Calculated properties

## monoclinic Pd2GeS6 (space group C2/m)
HSE06+D3(BJ) results
remark: doubtful: it includes the strain energy of another functional's geometry
E_form: -0.34 eV per atom

## Pb2SSe, sheet, -0.8% biaxial strain in its plane
DFT-LDA results
remark: doubtful
electron affinity (EA): 3.19 eV